Relaxed structures from a DFT study of atomic H adsorbed on Al/Ni-terminated NiAl(110) precovered with 7.5 CH3 per nm²

They can include metastable forms and reference structures, such as a clean host or a free molecule. Learned potentials proposed many of the starting structures, and made any amorphous part.

A slab (Al32C7H22Ni32), relaxed in rev-vdW-DF2 with the first 32 atoms held:
93
Lattice="9.9787 0 0 -3.3262 9.408 0 0 0 22.5" pbc="T T F"
Ni 0 0 6
Al 2.495 0 6
Ni 4.989 0 6
Al 7.484 0 6
Al -0.832 2.352 6
Ni 1.663 2.352 6
Al 4.158 2.352 6
Ni 6.652 2.352 6
Ni -1.663 4.704 6
Al 0.832 4.704 6
Ni 3.326 4.704 6
Al 5.821 4.704 6
Al -2.495 7.056 6
Ni 0 7.056 6
Al 2.495 7.056 6
Ni 4.989 7.056 6
Al 0.832 1.176 8.037
Ni 3.326 1.176 8.037
Al 5.821 1.176 8.037
Ni 8.316 1.176 8.037
Ni 0 3.528 8.037
Al 2.495 3.528 8.037
Ni 4.989 3.528 8.037
Al 7.484 3.528 8.037
Al -0.832 5.88 8.037
Ni 1.663 5.88 8.037
Al 4.158 5.88 8.037
Ni 6.653 5.88 8.037
Ni -1.663 8.232 8.037
Al 0.832 8.232 8.037
Ni 3.326 8.232 8.037
Al 5.821 8.232 8.037
Al -2.489 7.052 9.941
Al 4.179 2.337 9.964
Al 0.842 4.697 9.969
Al 4.167 9.402 9.974
Ni 0.015 0.01 10.095
Al -0.814 2.346 10.11
Ni 1.668 2.318 10.092
Ni 6.693 2.367 10.104
Ni 3.36 4.71 10.092
Al 5.827 4.692 10.103
Ni 8.303 4.668 10.088
Al 2.506 7.042 10.11
Ni 4.985 7.038 10.095
Ni 0.03 7.08 10.088
Al -0.818 9.406 10.103
Ni 1.663 9.365 10.104
Ni 3.374 1.282 11.941
Ni 4.905 3.449 11.941
Ni 6.725 5.994 11.916
Ni -1.746 8.126 11.917
Ni 8.237 1.113 11.953
Al 5.8 1.191 12.014
Al 2.473 3.542 12.011
Ni 0.046 3.63 11.953
Ni 1.583 5.803 11.953
Al -0.847 5.891 11.993
Ni 3.359 8.327 11.953
Al 5.798 8.248 12.052
Al 0.849 1.167 12.291
Al 7.497 3.553 12.33
Al 4.172 5.867 12.291
Al 0.813 8.211 12.33
H 7.243 7.226 12.972
C 4.673 1.99 13.668
C 1.347 4.338 13.668
C 4.632 9.071 13.672
H 8.007 0.72 14.01
H 3.711 1.576 14.031
H 4.736 3.035 14.029
H 0.385 3.926 14.038
H 1.416 5.381 14.038
H 3.652 8.673 14.009
H 5.451 1.445 14.245
H 2.125 3.785 14.234
C 0.863 1.103 14.335
C 4.236 5.874 14.335
H 5.385 8.538 14.284
C 7.491 3.68 14.369
C 0.691 8.181 14.369
H 0.851 0.06 14.689
H 6.582 4.183 14.734
H 8.349 4.275 14.721
H 5.218 6.224 14.69
H 0.464 7.165 14.729
H -0.116 8.837 14.727
H -0.01 1.623 14.762
H 1.764 1.574 14.756
H 4.084 4.868 14.756
H 3.46 6.53 14.762
H 7.554 2.692 14.855
H 1.629 8.499 14.854

A slab (Al32C7H22Ni32), relaxed in rev-vdW-DF2 with the first 32 atoms held:
93
Lattice="9.9787 0 0 -3.3262 9.408 0 0 0 22.5" pbc="T T F"
Ni 0 0 6
Al 2.495 0 6
Ni 4.989 0 6
Al 7.484 0 6
Al -0.832 2.352 6
Ni 1.663 2.352 6
Al 4.158 2.352 6
Ni 6.652 2.352 6
Ni -1.663 4.704 6
Al 0.832 4.704 6
Ni 3.326 4.704 6
Al 5.821 4.704 6
Al -2.495 7.056 6
Ni 0 7.056 6
Al 2.495 7.056 6
Ni 4.989 7.056 6
Al 0.832 1.176 8.037
Ni 3.326 1.176 8.037
Al 5.821 1.176 8.037
Ni 8.316 1.176 8.037
Ni 0 3.528 8.037
Al 2.495 3.528 8.037
Ni 4.989 3.528 8.037
Al 7.484 3.528 8.037
Al -0.832 5.88 8.037
Ni 1.663 5.88 8.037
Al 4.158 5.88 8.037
Ni 6.653 5.88 8.037
Ni -1.663 8.232 8.037
Al 0.832 8.232 8.037
Ni 3.326 8.232 8.037
Al 5.821 8.232 8.037
Al -2.486 7.05 9.941
Al 4.177 2.339 9.964
Al 0.847 4.693 9.968
Al 4.17 9.399 9.973
Ni 0.023 0.009 10.099
Al -0.814 2.344 10.112
Ni 1.667 2.317 10.096
Ni 6.692 2.365 10.102
Ni 3.36 4.712 10.097
Al 5.83 4.69 10.103
Ni 8.312 4.666 10.085
Al 2.508 7.043 10.111
Ni 4.988 7.032 10.098
Ni 0.034 7.073 10.084
Al -0.815 9.404 10.104
Ni 1.664 9.367 10.103
Ni 3.374 1.282 11.941
Ni 4.904 3.45 11.941
Ni 6.713 6.004 11.915
Ni -1.759 8.132 11.916
Ni 8.229 1.114 11.952
Al 5.797 1.194 12.016
Al 2.472 3.543 12.014
Ni 0.044 3.634 11.954
Ni 1.579 5.805 11.954
Al -0.849 5.893 11.99
Ni 3.356 8.334 11.952
Al 5.797 8.249 12.052
Al 0.845 1.163 12.293
Al 7.495 3.553 12.323
Al 4.174 5.871 12.296
Al 0.815 8.214 12.324
H -2.271 6.896 12.977
C 4.674 1.992 13.671
C 1.343 4.333 13.672
C 4.625 9.075 13.669
H 8.003 0.72 14.016
H 3.714 1.574 14.035
H 4.729 3.04 14.028
H 0.38 3.925 14.043
H 1.417 5.376 14.042
H 3.648 8.673 14.012
H 5.455 1.455 14.249
H 2.121 3.778 14.235
C 0.866 1.092 14.336
C 4.245 5.872 14.339
H 5.384 8.536 14.272
C 7.519 3.694 14.363
C 0.69 8.177 14.363
H 0.858 0.048 14.686
H 8.301 4.4 14.687
H 5.235 6.202 14.69
H 0.452 7.161 14.719
H -0.113 8.839 14.723
H -0.006 1.608 14.768
H 1.768 1.563 14.757
H 6.564 4.079 14.751
H 4.075 4.868 14.758
H 3.482 6.54 14.77
H 7.724 2.727 14.852
H 1.63 8.485 14.85

A slab (Al32C7H22Ni32), relaxed in rev-vdW-DF2 with the first 32 atoms held:
93
Lattice="9.9787 0 0 -3.3262 9.408 0 0 0 22.5" pbc="T T F"
Ni 0 0 6
Al 2.495 0 6
Ni 4.989 0 6
Al 7.484 0 6
Al -0.832 2.352 6
Ni 1.663 2.352 6
Al 4.158 2.352 6
Ni 6.652 2.352 6
Ni -1.663 4.704 6
Al 0.832 4.704 6
Ni 3.326 4.704 6
Al 5.821 4.704 6
Al -2.495 7.056 6
Ni 0 7.056 6
Al 2.495 7.056 6
Ni 4.989 7.056 6
Al 0.832 1.176 8.037
Ni 3.326 1.176 8.037
Al 5.821 1.176 8.037
Ni 8.316 1.176 8.037
Ni 0 3.528 8.037
Al 2.495 3.528 8.037
Ni 4.989 3.528 8.037
Al 7.484 3.528 8.037
Al -0.832 5.88 8.037
Ni 1.663 5.88 8.037
Al 4.158 5.88 8.037
Ni 6.653 5.88 8.037
Ni -1.663 8.232 8.037
Al 0.832 8.232 8.037
Ni 3.326 8.232 8.037
Al 5.821 8.232 8.037
Al -0.817 2.31 9.991
Ni 6.671 2.329 10.013
Al 5.83 4.69 9.976
Al 2.539 7.056 9.991
Al -0.815 9.404 9.977
Ni 1.691 9.398 10.013
Al 4.183 9.39 10.027
Ni 1.689 2.358 10.121
Al 4.151 2.357 10.062
Ni -1.619 4.696 10.121
Ni 3.329 4.678 10.121
Al -2.456 7.029 10.148
Ni 0.023 7.017 10.121
Ni 5.047 7.081 10.138
Ni 6.648 9.346 10.139
Al 0.852 4.69 10.157
Ni 3.3 1.148 11.968
Ni 8.259 1.15 11.998
Al 0.795 1.173 12.041
Al 5.766 1.215 12.015
Ni -0.13 3.382 11.975
Al 7.444 3.483 12.015
Ni 5.007 3.562 11.967
Ni 6.558 5.726 11.966
Al 4.149 5.916 12.041
Ni 1.758 6.052 11.975
Al 0.86 8.284 12.015
Ni 3.332 8.294 11.998
Ni -1.549 8.372 11.966
Al 2.491 3.53 12.321
Al -0.799 5.857 12.296
Al 5.942 8.147 12.374
H 7.14 0.243 12.909
C -0.285 2 13.714
C 6.329 4.277 13.691
C 3.014 6.659 13.715
C -0.26 9.069 13.692
H 3.127 0.71 14.049
H -0.216 3.058 14.039
H 5.361 3.869 14.048
H 2.039 6.243 14.043
H 8.74 1.601 14.105
H 6.403 5.321 14.058
H 3.073 7.692 14.106
H -1.217 8.649 14.06
H 0.504 1.476 14.291
H 7.102 3.716 14.257
C -0.817 5.868 14.343
H 3.772 6.092 14.291
H 0.528 8.528 14.257
C 2.477 3.542 14.369
C 5.936 8.154 14.423
H -1.66 6.465 14.726
H 2.395 2.521 14.772
H 3.412 3.963 14.771
H 1.643 4.13 14.784
H -0.916 4.855 14.761
H 0.106 6.297 14.763
H 5.845 7.142 14.848
H 6.856 8.589 14.844
H 5.089 8.748 14.803

A slab (Al32C7H22Ni32), relaxed in rev-vdW-DF2 with the first 32 atoms held:
93
Lattice="9.9787 0 0 -3.3262 9.408 0 0 0 22.5" pbc="T T F"
Ni 0 0 6
Al 2.495 0 6
Ni 4.989 0 6
Al 7.484 0 6
Al -0.832 2.352 6
Ni 1.663 2.352 6
Al 4.158 2.352 6
Ni 6.652 2.352 6
Ni -1.663 4.704 6
Al 0.832 4.704 6
Ni 3.326 4.704 6
Al 5.821 4.704 6
Al -2.495 7.056 6
Ni 0 7.056 6
Al 2.495 7.056 6
Ni 4.989 7.056 6
Al 0.832 1.176 8.037
Ni 3.326 1.176 8.037
Al 5.821 1.176 8.037
Ni 8.316 1.176 8.037
Ni 0 3.528 8.037
Al 2.495 3.528 8.037
Ni 4.989 3.528 8.037
Al 7.484 3.528 8.037
Al -0.832 5.88 8.037
Ni 1.663 5.88 8.037
Al 4.158 5.88 8.037
Ni 6.653 5.88 8.037
Ni -1.663 8.232 8.037
Al 0.832 8.232 8.037
Ni 3.326 8.232 8.037
Al 5.821 8.232 8.037
Ni 6.687 2.317 10.015
Al 4.188 2.355 9.977
Ni -1.618 4.684 10.015
Al 0.868 4.682 9.995
Al 2.512 7.044 10.038
Al 7.491 7.027 9.977
Al 4.191 9.381 9.995
Al -0.788 2.321 10.095
Ni 1.689 2.305 10.136
Ni 3.38 4.731 10.122
Al 5.852 4.682 10.07
Ni 4.982 6.997 10.122
Ni 0.042 7.072 10.116
Ni -3.274 9.4 10.137
Ni 1.662 9.363 10.116
Al -0.808 9.392 10.16
Ni 8.257 1.122 11.991
Al 5.848 1.185 12.012
Ni 3.444 1.354 11.967
Ni 5.006 3.486 11.971
Al 7.532 3.494 12.049
Ni 0.031 3.602 11.991
Al 2.488 3.576 12.045
Al -0.831 5.851 12.012
Ni 1.652 5.875 11.956
Ni 6.698 5.878 11.971
Ni -1.792 8.062 11.966
Ni 3.328 8.245 11.956
Al 5.773 8.222 12.045
Al 0.888 1.136 12.313
Al 4.238 5.823 12.424
Al 0.774 8.273 12.366
H 2.416 7.112 12.745
C 4.745 2.025 13.681
C 1.341 4.301 13.712
C -1.991 6.612 13.681
C 4.706 9.061 13.711
H 8.1 0.72 14.022
H 4.856 3.075 14.023
H 0.356 3.882 14.023
H 7.035 6.156 14.022
H 3.782 1.648 14.078
H 1.38 5.34 14.084
H -1.958 7.645 14.078
H 3.738 8.679 14.084
H 5.525 1.463 14.237
H -1.201 6.064 14.237
H 2.088 3.748 14.314
H 5.476 8.539 14.313
C 0.9 1.126 14.359
C 0.685 8.335 14.403
C 4.23 5.828 14.47
H 0.81 0.109 14.769
H 1.828 1.551 14.771
H 0.061 1.719 14.756
H 0.603 7.313 14.807
H 1.62 8.755 14.808
H -0.149 8.923 14.813
H 4.133 4.813 14.887
H 5.159 6.247 14.888
H 3.392 6.427 14.865

A slab (Al32C7H22Ni32), relaxed in rev-vdW-DF2 with the first 32 atoms held:
93
Lattice="9.9787 0 0 -3.3262 9.408 0 0 0 22.5" pbc="T T F"
Ni 0 0 6
Al 2.495 0 6
Ni 4.989 0 6
Al 7.484 0 6
Al -0.832 2.352 6
Ni 1.663 2.352 6
Al 4.158 2.352 6
Ni 6.652 2.352 6
Ni -1.663 4.704 6
Al 0.832 4.704 6
Ni 3.326 4.704 6
Al 5.821 4.704 6
Al -2.495 7.056 6
Ni 0 7.056 6
Al 2.495 7.056 6
Ni 4.989 7.056 6
Al 0.832 1.176 8.037
Ni 3.326 1.176 8.037
Al 5.821 1.176 8.037
Ni 8.316 1.176 8.037
Ni 0 3.528 8.037
Al 2.495 3.528 8.037
Ni 4.989 3.528 8.037
Al 7.484 3.528 8.037
Al -0.832 5.88 8.037
Ni 1.663 5.88 8.037
Al 4.158 5.88 8.037
Ni 6.653 5.88 8.037
Ni -1.663 8.232 8.037
Al 0.832 8.232 8.037
Ni 3.326 8.232 8.037
Al 5.821 8.232 8.037
Al 4.171 2.344 9.974
Al 0.863 4.708 9.979
Al -2.487 7.048 9.969
Al 2.501 7.043 9.993
Al 4.152 9.388 9.976
Ni 0.028 0.004 10.08
Ni 1.67 2.321 10.113
Al -0.807 2.357 10.107
Ni 6.665 2.358 10.083
Ni -1.65 4.673 10.1
Ni 3.381 4.737 10.13
Al 5.848 4.686 10.122
Ni 4.984 6.994 10.084
Ni 0.04 7.095 10.098
Al -0.835 9.406 10.124
Ni 1.632 9.376 10.085
Ni 8.228 1.082 11.886
Ni 1.682 5.942 11.935
Ni 3.28 8.198 11.9
Ni 3.373 1.303 11.955
Ni 4.904 3.417 11.959
Al 2.468 3.579 12.036
Ni 0.078 3.689 11.955
Al -0.827 5.914 12.006
Ni 6.709 6.002 11.954
Ni -1.794 8.148 11.952
Al 5.712 8.262 12.033
Al 5.842 1.119 12.075
Al 0.794 1.157 12.303
Al 7.505 3.507 12.272
Al 4.24 5.855 12.411
Al 0.77 8.281 12.389
H 2.527 7.073 12.836
C 4.62 2.046 13.664
C 1.304 4.249 13.714
C -2.021 6.671 13.656
H 3.657 1.634 14.031
H 4.673 3.093 14.032
H 0.326 3.836 14.034
H 7.005 6.238 14.025
H 1.366 5.283 14.092
H -1.966 7.703 14.053
H 5.398 1.502 14.238
H -1.23 6.117 14.204
C 0.693 1.096 14.341
C 7.578 3.364 14.308
H 2.053 3.671 14.294
C 4.392 5.819 14.442
C 0.69 8.326 14.422
H 7.681 2.311 14.615
H 0.473 0.075 14.688
H -0.113 1.742 14.719
H 8.426 3.916 14.742
H 1.635 1.41 14.822
H 6.663 3.761 14.77
H 5.209 5.195 14.834
H 4.563 6.855 14.781
H 0.598 7.303 14.823
H 1.649 8.721 14.796
H -0.127 8.929 14.846
H 3.455 5.479 14.911

A slab (Al32C7H21Ni32), relaxed in rev-vdW-DF2 with the first 32 atoms held:
92
Lattice="9.9787 0 0 -3.3262 9.408 0 0 0 22.5" pbc="T T F"
Ni 0 0 6
Al 2.495 0 6
Ni 4.989 0 6
Al 7.484 0 6
Al -0.832 2.352 6
Ni 1.663 2.352 6
Al 4.158 2.352 6
Ni 6.652 2.352 6
Ni -1.663 4.704 6
Al 0.832 4.704 6
Ni 3.326 4.704 6
Al 5.821 4.704 6
Al -2.495 7.056 6
Ni 0 7.056 6
Al 2.495 7.056 6
Ni 4.989 7.056 6
Al 0.832 1.176 8.037
Ni 3.326 1.176 8.037
Al 5.821 1.176 8.037
Ni 8.316 1.176 8.037
Ni 0 3.528 8.037
Al 2.495 3.528 8.037
Ni 4.989 3.528 8.037
Al 7.484 3.528 8.037
Al -0.832 5.88 8.037
Ni 1.663 5.88 8.037
Al 4.158 5.88 8.037
Ni 6.653 5.88 8.037
Ni -1.663 8.232 8.037
Al 0.832 8.232 8.037
Ni 3.326 8.232 8.037
Al 5.821 8.232 8.037
Al 4.176 2.339 9.963
Al 0.84 4.698 9.971
Al -2.488 7.052 9.969
Al 4.172 9.398 9.974
Ni 0.011 0.018 10.079
Al 2.513 0 10.078
Al -0.817 2.346 10.12
Ni 1.663 2.316 10.091
Ni 6.693 2.367 10.104
Ni 3.36 4.716 10.091
Al 5.827 4.686 10.078
Ni 8.321 4.665 10.074
Al 2.506 7.044 10.12
Ni 4.976 7.04 10.079
Ni 0.038 7.064 10.074
Ni 1.663 9.364 10.104
Ni 3.359 1.276 11.932
Ni 4.906 3.464 11.932
Ni 6.678 5.95 11.891
Ni -1.72 8.185 11.891
Ni 8.227 1.091 11.955
Al 5.791 1.197 12.013
Al 2.469 3.547 12.002
Ni 0.036 3.654 11.954
Ni 1.556 5.804 11.954
Al -0.908 5.934 12.035
Ni 3.377 8.343 11.955
Al 5.85 8.212 12.076
Al 0.832 1.171 12.299
Al 7.498 3.553 12.33
Al 4.162 5.881 12.299
Al 0.813 8.211 12.331
C 4.662 1.994 13.659
C 1.336 4.348 13.656
C 4.613 9.086 13.661
H 7.997 0.728 14.019
H 3.694 1.586 14.016
H 4.729 3.042 14.016
H 0.377 3.934 14.03
H 1.405 5.39 14.03
H 3.644 8.68 14.019
H 5.431 1.447 14.244
H 2.118 3.797 14.217
H 5.383 8.543 14.248
C 0.854 1.119 14.343
C 4.22 5.878 14.343
C 7.471 3.648 14.372
C 0.714 8.201 14.372
H 0.856 0.076 14.697
H 8.388 4.125 14.749
H 6.623 4.257 14.721
H 5.201 6.233 14.698
H 0.547 7.179 14.746
H -0.129 8.815 14.723
H -0.026 1.627 14.768
H 1.75 1.602 14.762
H 7.396 2.655 14.846
H 4.072 4.871 14.762
H 3.442 6.531 14.77
H 1.633 8.581 14.847
